First-principles data

## Hg3Te2Br2 (I213, #199)
r2SCAN+rVV10 results
density ρ: 7.70 g/cm³
decomposition energy (negative if stable): -57 meV atom⁻¹
crystal binding energy relative to isolated atoms: 1.87 eV/atom
experimental value: density 7.59 g/cm³ (cubic, calculated from X-ray cell)

## HoCu4Ag (F-43m)
DFT (r2SCAN) results
density ρ: 9.98 g/cm³
decomposition energy (negative if stable): -47 meV atom⁻¹
Fermi-level density of states: 0.56 per eV per atom

## Ba3H2Si2O6 (Pmn21, #31)
r2SCAN+rVV10 results
density ρ: 4.21 g/cm³
decomposition energy (negative if stable): 112 meV atom⁻¹
crystal binding energy relative to isolated atoms: 5.52 eV/atom

## copper aluminum ditelluride (CuAlTe2) (Pna21, #33)
r2SCAN+rVV10 results
density ρ: 5.31 g/cm³
decomposition energy (negative if stable): 8 meV atom⁻¹
crystal binding energy relative to isolated atoms: 3.61 eV/atom
experimental value: CuAlTe2 (chalcopyrite, I-42d): density 5.5 g/cm³